Formula & Space group & System & Method & Result \\
\hline
MgIr4NiGa2 & P4/mmm & - & r2SCAN & density of states within about 0.4 eV of the Fermi level 0.384 states/eV per atom; spin polarisation near the Fermi level -26.31 %; largest spin moment on one atom 1.137 μB \\
CoPtNi2Si5 & P3m1, no. 156 & Zn(Si) center (site 5 of 5), 1 in 20 & PBEsol & density of states within about 0.4 eV of the Fermi level 0.393 states/eV per atom \\
Ti2SiMoC4 & P3m1, no. 156 & neutral V(Mo) center (site 1 of 2), 48-atom cell & HSE06 & density of states within about 0.4 eV of the Fermi level 0.237 states/eV per atom \\
Sc4C2SbP & P-6m2, no. 187 & neutral Sb(P) center, 32-atom cell & HSE06 & density of states within about 0.4 eV of the Fermi level 0.187 states/eV per atom \\